Computed values

We ran HSE06 on r²SCAN+rVV10 geometries on a free-standing HfO2 slab (parent phase: polar orthorhombic Pca21, orientation: (111), cation layers: 2) (top and bottom surfaces each with 4 adsorbed H2O per 45 Å² cell, polar direction c) (remark: not checked against measurements; some molecules are loosely bound and turn easily; sensitive to the arrangement of H; the k-mesh can miss a band edge) and found that its IE (positive polar face) is 6.39 eV, its ionization energy of the negative polar surface is 6.83 eV, its E_vac − E_CBM at the positive polar face is 0.96 eV, its electron affinity of the negative polar surface is 1.40 eV and its calculated bandgap energy (counting any surface states) is 5.43 eV.
When a free-standing (0001) film of 5 cation layers cut from layered hexagonal (P63/mmc) ZnO (indexed on a 3.4 × 3.4 × 4.4 Å cell, bare) is calculated with r²SCAN+rVV10 (remark: not checked against measurements; the k-mesh can miss a band edge), the mean ionization potential (IP) of the top and bottom surfaces is 5.78 eV, the E_vac − E_CBM averaged over both faces is 4.12 eV and the calculated bandgap energy (counting any surface states) is 1.66 eV.
When a slab model of the tetragonal ZrO2 (101) surface (P42/nmc, free-standing, 5 cation layers) (indices for (a, b, c) = (3.6, 3.6, 5.2) Å, 3 NH3(ads) per 45 Å² on each side) is calculated with r²SCAN+rVV10 (remark: the same calculation in HSE06 missed its lab check; it may have no barrier to the lower form; sensitive to the arrangement of H; only metastable; the k-mesh can miss a band edge), the E_vac − E_VBM(bulk) averaged over both surfaces is 5.55 eV.
When a freestanding (110)-oriented rutile TiO2 (P42/mnm) film 4 cation layers thick (double-sided adsorption, 2 H2O per side per (2×1) cell of 38 Å²) is calculated with one-shot HSE06 on r²SCAN+rVV10 orbitals and geometries (remark: this method missed its lab check; sensitive to the arrangement of H; the k-mesh can miss a band edge), the E_vac − E_VBM(bulk) averaged over both surfaces is 6.86 eV.
We ran r²SCAN+rVV10 on a free-standing Hf0.5Zr0.5O2 slab (parent phase: polar orthorhombic Pca21, orientation: (110), cation layers: 8) (unpassivated surfaces, 1×2 in-plane supercell, polar direction c, Hf and Zr ordered in alternate layers) (remark: not checked against measurements; the k-mesh can miss a band edge) and found that its mean ionization potential (IP) of the top and bottom surfaces is 5.84 eV, its E_vac − E_CBM averaged over both faces is 1.82 eV and its calculated bandgap energy (counting any surface states) is 4.02 eV.
We ran one-shot HSE06 on r²SCAN+rVV10 orbitals and geometries on a free-standing α-Ga2O3(01-12) slab (corundum, R-3c) with 4 cation layers (indices based on a 5.0 × 5.0 × 13.4 Å unit cell, bare surfaces) (remark: this method missed its lab check; the k-mesh can miss a band edge) and found that its E_vac − E_VBM(bulk) averaged over both surfaces is 7.98 eV.
We ran r²SCAN+rVV10 on a slab model of the tetragonal HfO2 (101) surface (P42/nmc, free-standing, 6 cation layers) (indexed on a 3.6 × 3.6 × 5.2 Å cell, bare, doped with 1 Ta for Hf and 1 N for O per 45 Å² cell, dopants in the outermost cation layer) (remark: not checked against measurements; the doped film is only metastable; the k-mesh can miss a band edge) and found that its ionization potential (IP) at the face nearest the dopants is 6.82 eV, its ionisation energy of the far face is 6.75 eV, its electron affinity χ on the dopant side is 2.81 eV, its far-side electron affinity is 2.73 eV and its calculated bandgap energy (counting any surface states) is 4.01 eV.
We ran r²SCAN+rVV10 on a free-standing (110) film of 4 cation layers cut from rutile (P42/mnm) SnO2 (2×1 cell, with 2 × (O replaced by 2 F) on each face per 43 Å² cell) (remark: the same calculation in HSE06 missed its lab check; the k-mesh can miss a band edge) and found that its E_vac − E_VBM(bulk) averaged over both surfaces is 9.88 eV.